Computed values

r2SCAN gives a (010) film of TaMoSi (about 12 Å thick ({100} on the underlying tetragonal axes), with Ti for the outermost Ta) a density of states N(E) averaged over approximately E_F ± 0.2 eV of 0.591 states/eV per atom, a spin polarization P close to the Fermi level of 7.66 % and a maximum local spin moment of 0.795 Bohr magnetons.
PBEsol predicts that a (101) slab of Ru₂EuAs₂ (approximately 8 Å thick, with Si on the outermost As sites) has a density of states N(E) averaged over approximately E_F ± 0.2 eV of 1.325 states/eV per atom, a spin polarization P close to the Fermi level of 65.89 % and a maximum local spin moment of 6.764 Bohr magnetons.
PBEsol predicts that an Al₂Sc₆O(111) slab (Fm3̄m) (15.2 Å thick film) has a density of states N(E) averaged over approximately E_F ± 0.2 eV of 1.118 states/eV per atom.
LDA gives a CmPd₃(111) slab (Pm3̄m) (4.7 Å thick film) (remark: not the ground state) a density of states N(E) averaged over approximately E_F ± 0.2 eV of 0.527 states/eV per atom, a spin polarization P close to the Fermi level of 7.93 % and a maximum local spin moment of 6.605 Bohr magnetons.